r2SCAN+rVV10 shifted to the HSE06 gap predicts that RbKS2 in P-62m has an E_onset (direct absorption, α = 1/μm) of 3.73 eV, a theoretical onset energy in excess of the band gap Eg of 1.08 eV, an E_onset (direct absorption, α = 10/μm) of 4.69 eV, a linear absorption coefficient (direct transitions, 589 nm) of 0.00 per μm and an ideal solar conversion efficiency of a 0.5 micron thick PV cell without phonon-assisted absorption of 2.8 %.
r2SCAN predicts that Sn₃CaSr in Cmcm has a D(EF) with spin-orbit interaction of 0.29 per eV per atom.
r2SCAN predicts that CoV3S6 in P6322 has an average Bader volume per Co atom of 10.0 Å^3, an average Bader volume per V atom of 9.1 Å^3 and an average Bader volume per S atom of 19.9 Å^3.
r2SCAN predicts that Pt₃Ir₂Ti₄ in C2/m has a D(EF) with spin-orbit interaction of 0.65 per eV per atom and a cohesive energy with SOC of 6.11 eV/atom.
r2SCAN predicts that Ga₇Ir₂Mg₃ in C2/c has a ρλ figure of merit along the worst transport axis of 49.9 ×10⁻¹⁶ Ω m².
r2SCAN gives Nb3Mo2Pd in P4/mmm a spectral extent of optical hyperbolicity of 0.00 eV and a mean interband ε″ (800–2500 nm) of 56.
r2SCAN predicts that yttrium sulfide fluoride (YSF) in R3̄m has a stiffness matrix element C11 of 149 GPa, a stiffness matrix element C12 of 48.9 GPa, a stiffness matrix element C13 of 45.4 GPa, a stiffness matrix element C33 of 166 GPa, a stiffness matrix element C44 of 23.6 GPa and a stiffness matrix element C14 of -9.8 GPa.
r2SCAN gives BiRh₂Ca₅ in I4/mcm a magnetization of 0.018 T and a spin polarisation at the Fermi level of 6 %.